tetragonal CaF₄Sr [P4/nmm], superlattice, 4/4 stacking by r²SCAN+rVV10 → volume per atom 15 Å3/atom
chalcopyrite ZnGeAs2 [I-42d] by SCAN (remark: doubtful: it includes the strain energy of another functional's geometry) → heat of formation -0.2 eV/atom; vs experimental value: formation enthalpy = -73.2 kJ/mol
orthorhombic Co₂CuSn [Amm2] by GGA-PBEsol → average DOS within approximately ±0.4 eV of the Fermi level 1.171 states/eV per atom, spin polarization P close to the Fermi level -38.60 %, largest on-site spin moment 1.050 μB
tetragonal CdCrHf₂ [P4/mmm] by GGA-PBEsol → heat of formation 0.0 eV/atom
NbPd2 [Immm] by TPSS → computed bandgap 0.0 eV
monoclinic Ba₂CI₂NP [Cm] by evGW0@r²SCAN → onset energy of strong light absorption (abs. coeff. 10/μm) 4.769 eV, 589 nm reflectivity 10.48 %, n(589 nm) 1.958, absorption index k at 589 nm 0.000, n(193 nm) 2.232, absorption index k at 193 nm 0.588
La2Au2AlInGa4 [Pmm2], 1 + 1 superlattice by HISS → volume per atom 21 Å3/atom
rhombohedral NZr₃ [R-3c] by r²SCAN → volume per atom 18 Å3/atom
Sr3Zn [P4/mmm] by r²SCAN → volume per atom 42 Å3/atom
orthorhombic AlGaNi₂Pd₂Pt₂ [Pmmm], superlattice, 1/1 stacking by GGA-PBEsol → theoretical density 12.72 g/cc, average nearest-neighbour interatomic distance 2.623 angstrom, unit cell dimension a 3.569 angstrom, b 3.858 angstrom, unit-cell parameter c 7.744 angstrom, mean nearest-neighbour (NN) distance of gallium for a coordination number of 12 2.673 angstrom
orthorhombic GeMg₂O₆Sn [Amm2], superlattice, 2/2 stacking by evGW0@r²SCAN → 589 nm reflectivity 8.582 %, n(589 nm) 1.829, absorption index k at 589 nm 0.000, n(193 nm) 2.077, absorption index k at 193 nm 0.209
tetragonal MgY₂Zn [P4/mmm] by PET-OMAD-S (machine-learned potential) → bulk modulus 49 GPa